DFT results

Q: What does transition-state theory on ωB97M-V//r²SCAN+rVV10 give for the reaction O-H* + HfCpCl3 → O-Hf(C5H5)Cl2* + HCl (HfCpCl3 = trichloro(cyclopentadienyl)hafnium) at a full inhibitor layer of aniline (bound by aniline + OH* → C6H6N* + H2O; 4.2 per nm²), less one molecule per cell, on a-HfO2 with an OH site density of 6.7 sites/nm² (1.19 nm² periodic slab, gas held at 10 Pa) (remark: not checked against measurements; from a constrained structure, not a true saddle; one patch of a glass that a learned potential made; other bonds change too; the true top may be higher; with estimated vibrations)?
A: The log10 of the net rate per site in s⁻¹, ignoring competing reactions (150 °C) is -4.5, the log10 of the net rate per site in s⁻¹, ignoring competing reactions (250 °C) is -4.2 and the log10 of the net rate per site in s⁻¹, ignoring competing reactions (350 °C) is -4.0.

Q: What does transition-state theory on r²SCAN+rVV10 give for the reaction C6H15Si* + H2O → C6H16OSi + H* at a full inhibitor layer of butyl(dimethylamino)dimethylsilane (bound by SiMe2(nBu)(NMe2) + H* → SiC6H15* + C2H7N; 2.1 per nm²) on a-SiO2 with an OH site density of 4.1 sites/nm² (1.45 nm² periodic slab, gas held at 10 Pa) (remark: this method missed its lab check on layers' densities and losses; a higher saddle may lie on the way; one patch of a glass that a learned potential made; the slab has a lower form)?
A: The log10 of the net rate per site in s⁻¹, ignoring competing reactions (150 °C) is -11.7, the log10 of the net rate per site in s⁻¹, ignoring competing reactions (250 °C) is -9.4, the log10 of the net rate per site in s⁻¹, ignoring competing reactions (350 °C) is -7.9 and the log10 of the net rate per site in s⁻¹, ignoring competing reactions (450 °C) is -6.8.